DFT results

Formula & Space group & System & Theory & Remark & Result \\
\hline
HfZrO4 & Pc & C on O's site, an ordered alloy, in its lowest form at each charge & HSE06 & not checked against measurements & P_min (q = -2, EF at VBM), lowest principal value of the elastic dipole tensor Pij (P > 0 for expansion) 4.2 eV; median eigenvalue of Pij for q = -2 and EF = Ev (positive = lattice expansion) 14.2 eV; highest principal component of the elastic dipole tensor, P_max (charge state -2, Fermi level at the valence band maximum, positive for expansion of the host) 15.5 eV \\
wurtzite ZnO & P63mc & Cu on Zn's site next to a vacancy of Zn, in its lowest form at each charge & DD-r²SCAN & not checked against measurements & P_min (q = -2, EF at VBM), lowest principal value of the elastic dipole tensor Pij (P > 0 for expansion) -0.8 eV; median eigenvalue of Pij for q = -2 and EF = Ev (positive = lattice expansion) 1.7 eV; highest principal component of the elastic dipole tensor, P_max (charge state -2, Fermi level at the valence band maximum, positive for expansion of the host) 2.2 eV \\
alpha-aluminum oxide & - & H at an interstitial site next to Mg at the Al position, most stable geometry for each charge state & DD-r²SCAN & the supercell may bias an open shell's anisotropy; not checked against measurements & P_min (q = +2, EF at VBM), lowest principal value of the elastic dipole tensor Pij (P > 0 for expansion) 10.5 eV; median eigenvalue of Pij for q = +2 and EF = Ev (positive = lattice expansion) 12.4 eV; highest principal component of the elastic dipole tensor, P_max (charge state +2, Fermi level at the valence band maximum, positive for expansion of the host) 27.4 eV \\
alpha-titanium & P63/mmc & substitutional Cr & r²SCAN & the same calculation in PBEsol missed its lab check & minimum principal component of the elastic dipole tensor (positive = expansive) -1.6 eV; middle principal value of the elastic dipole tensor Pij (positive = expands the crystal) -1.2 eV; highest principal component of the elastic dipole tensor, P_max (positive for expansion of the host) -1.2 eV \\
zinc blende boron nitride & - & O at the N position next to O at the N position, most stable geometry for each charge state & HSE06 & not checked against measurements & algebraically smallest eigenvalue of Pij, the elastic dipole tensor, in the 0 charge state (positive if the crystal expands) -12.9 eV; P2 (q = 0), elastic dipole tensor eigenvalue with P1 ≤ P2 ≤ P3 (positive for expansion) 2.2 eV; largest principal value of the elastic dipole tensor in charge state 0 (positive for lattice expansion) 40.9 eV \\
zinc blende Si0.5Ge0.5 & - & H at an interstitial site, ordered phase of the alloy, minimum-energy defect configuration at each q & HSE06 & not checked against measurements & P_min (q = +1, EF at VBM), lowest principal value of the elastic dipole tensor Pij (P > 0 for expansion) 4.3 eV; median eigenvalue of Pij for q = +1 and EF = Ev (positive = lattice expansion) 4.3 eV; highest principal component of the elastic dipole tensor, P_max (charge state +1, Fermi level at the valence band maximum, positive for expansion of the host) 8.8 eV \\
4H-SiC & P63mc & Ge on Si's site next to a vacancy of Si, in the lowest form on its migration path & PBEsol & a rival form or path lies close; the pair may not be bound; the supercell may bias an open shell's anisotropy; not checked against measurements & algebraically smallest eigenvalue of Pij, the elastic dipole tensor, in the 0 charge state (positive if the crystal expands) -20.8 eV; P2 (q = 0), elastic dipole tensor eigenvalue with P1 ≤ P2 ≤ P3 (positive for expansion) -10.7 eV; largest principal value of the elastic dipole tensor in charge state 0 (positive for lattice expansion) 4.3 eV \\
B1 magnesium oxide & - & F at the O position next to B at the Mg position, most stable geometry for each charge state & DD-r²SCAN & not checked against measurements & algebraically smallest eigenvalue of Pij, the elastic dipole tensor, in the 0 charge state (positive if the crystal expands) -1.8 eV; P2 (q = 0), elastic dipole tensor eigenvalue with P1 ≤ P2 ≤ P3 (positive for expansion) 11.5 eV; largest principal value of the elastic dipole tensor in charge state 0 (positive for lattice expansion) 22.4 eV \\
beta-silicon nitride & - & N vacancy next to Mg at the Si position, most stable geometry for each charge state & HSE06 & not checked against measurements & P_min (q = -1, EF at VBM), lowest principal value of the elastic dipole tensor Pij (P > 0 for expansion) -2.0 eV; median eigenvalue of Pij for q = -1 and EF = Ev (positive = lattice expansion) 6.5 eV; highest principal component of the elastic dipole tensor, P_max (charge state -1, Fermi level at the valence band maximum, positive for expansion of the host) 11.4 eV \\
diamond cubic Si & Fd-3m & interstitial N next to interstitial O, in its lowest form at each charge & r²SCAN & - & P_min (q = +1, EF at VBM), lowest principal value of the elastic dipole tensor Pij (P > 0 for expansion) -3.9 eV; median eigenvalue of Pij for q = +1 and EF = Ev (positive = lattice expansion) 7.2 eV; highest principal component of the elastic dipole tensor, P_max (charge state +1, Fermi level at the valence band maximum, positive for expansion of the host) 20.8 eV \\
cubic carbon & Fd-3m & substitutional O next to substitutional As, most stable geometry for each charge state & HSE06 & the pair may not be bound & P_min (q = +2, EF at VBM), lowest principal value of the elastic dipole tensor Pij (P > 0 for expansion) 24.1 eV; median eigenvalue of Pij for q = +2 and EF = Ev (positive = lattice expansion) 35.7 eV; highest principal component of the elastic dipole tensor, P_max (charge state +2, Fermi level at the valence band maximum, positive for expansion of the host) 55.8 eV \\
zinc blende indium phosphide & - & H at an interstitial site, lowest-energy state along the hop path & HSE06 & the same calculation in r2SCAN missed its lab check & P_min (q = +1, EF at VBM), lowest principal value of the elastic dipole tensor Pij (P > 0 for expansion) 5.1 eV; median eigenvalue of Pij for q = +1 and EF = Ev (positive = lattice expansion) 5.1 eV; highest principal component of the elastic dipole tensor, P_max (charge state +1, Fermi level at the valence band maximum, positive for expansion of the host) 8.4 eV \\
rutile SnO2 & P42/mnm & Ru on Sn's site, in its lowest form at each charge & r²SCAN & the supercell may bias an open shell's anisotropy; not checked against measurements & algebraically smallest eigenvalue of Pij, the elastic dipole tensor, in the 0 charge state (positive if the crystal expands) -5.5 eV; P2 (q = 0), elastic dipole tensor eigenvalue with P1 ≤ P2 ≤ P3 (positive for expansion) -5.5 eV; largest principal value of the elastic dipole tensor in charge state 0 (positive for lattice expansion) -4.1 eV \\
θ-copper dialuminide & - & Ta at the Cu position & PBEsol & not checked against measurements & minimum principal component of the elastic dipole tensor (positive = expansive) 9.1 eV; middle principal value of the elastic dipole tensor Pij (positive = expands the crystal) 9.1 eV; highest principal component of the elastic dipole tensor, P_max (positive for expansion of the host) 10.6 eV \\
wurtzite gallium nitride & - & Ga vacancy next to As at the N position, most stable geometry for each charge state & r²SCAN & not checked against measurements & P_min (q = -3, EF at VBM), lowest principal value of the elastic dipole tensor Pij (P > 0 for expansion) 11.1 eV; median eigenvalue of Pij for q = -3 and EF = Ev (positive = lattice expansion) 14.8 eV; highest principal component of the elastic dipole tensor, P_max (charge state -3, Fermi level at the valence band maximum, positive for expansion of the host) 23.9 eV \\
wurtzite aluminum nitride & - & O at the N position, most stable geometry for each charge state & r²SCAN & not checked against measurements & P_min (q = -1, EF at VBM), lowest principal value of the elastic dipole tensor Pij (P > 0 for expansion) 1.9 eV; median eigenvalue of Pij for q = -1 and EF = Ev (positive = lattice expansion) 6.4 eV; highest principal component of the elastic dipole tensor, P_max (charge state -1, Fermi level at the valence band maximum, positive for expansion of the host) 12.3 eV \\
α-quartz SiO2 & P3221 & interstitial Au, in the lowest form on its migration path & r²SCAN & a rival form or path lies close; not checked against measurements & P_min (q = -1, EF at VBM), lowest principal value of the elastic dipole tensor Pij (P > 0 for expansion) 8.5 eV; median eigenvalue of Pij for q = -1 and EF = Ev (positive = lattice expansion) 12.1 eV; highest principal component of the elastic dipole tensor, P_max (charge state -1, Fermi level at the valence band maximum, positive for expansion of the host) 12.2 eV \\
β-gallium(III) oxide & C2/m & Nb at the Ga position, most stable geometry for each charge state & HSE06 & the supercell may bias an open shell's anisotropy; not checked against measurements & P_min (q = +1, EF at VBM), lowest principal value of the elastic dipole tensor Pij (P > 0 for expansion) 5.3 eV; median eigenvalue of Pij for q = +1 and EF = Ev (positive = lattice expansion) 6.6 eV; highest principal component of the elastic dipole tensor, P_max (charge state +1, Fermi level at the valence band maximum, positive for expansion of the host) 9.8 eV \\
CuAu-type In0.5Ga0.5As & - & As vacancy next to N at the As position, alloy with ordered site occupancies, in the most stable geometry found along its diffusion pathway & r²SCAN & a rival form or path lies close; not checked against measurements & P_min (q = +1, EF at VBM), lowest principal value of the elastic dipole tensor Pij (P > 0 for expansion) -22.0 eV; median eigenvalue of Pij for q = +1 and EF = Ev (positive = lattice expansion) -18.1 eV; highest principal component of the elastic dipole tensor, P_max (charge state +1, Fermi level at the valence band maximum, positive for expansion of the host) -6.0 eV \\
m-hafnia & - & N at the O position next to Al at the Hf position, most stable geometry for each charge state & HSE06 & not checked against measurements & P_min (q = +2, EF at VBM), lowest principal value of the elastic dipole tensor Pij (P > 0 for expansion) -7.1 eV; median eigenvalue of Pij for q = +2 and EF = Ev (positive = lattice expansion) 1.5 eV; highest principal component of the elastic dipole tensor, P_max (charge state +2, Fermi level at the valence band maximum, positive for expansion of the host) 3.6 eV \\
C54 TiSi2 & Fddd & Au on Ti's site next to a vacancy of Ti, in the lowest form on its migration path & r²SCAN & a rival form or path lies close; not checked against measurements & minimum principal component of the elastic dipole tensor (positive = expansive) -5.9 eV; middle principal value of the elastic dipole tensor Pij (positive = expands the crystal) -0.5 eV; highest principal component of the elastic dipole tensor, P_max (positive for expansion of the host) 5.3 eV \\
theta-tantalum nitride & P-6m2 & H at the N position & RPBE & a doubtful electronic state; not checked against measurements & minimum principal component of the elastic dipole tensor (positive = expansive) -1.6 eV; middle principal value of the elastic dipole tensor Pij (positive = expands the crystal) 1.4 eV; highest principal component of the elastic dipole tensor, P_max (positive for expansion of the host) 8.9 eV \\
rock salt titanium nitride & Fm-3m & Ti vacancy next to Cu at the Ti position, lowest-energy state along the hop path & r²SCAN & a rival form or path lies close; not checked against measurements & minimum principal component of the elastic dipole tensor (positive = expansive) -8.0 eV; middle principal value of the elastic dipole tensor Pij (positive = expands the crystal) -3.6 eV; highest principal component of the elastic dipole tensor, P_max (positive for expansion of the host) -3.6 eV \\
fcc Ir & Fm-3m & Cu on Ir's site next to a vacancy of Ir, in the lowest form on its migration path & PBEsol & a rival form or path lies close; this method missed its lab check & minimum principal component of the elastic dipole tensor (positive = expansive) -17.2 eV; middle principal value of the elastic dipole tensor Pij (positive = expands the crystal) -16.2 eV; highest principal component of the elastic dipole tensor, P_max (positive for expansion of the host) -15.8 eV \\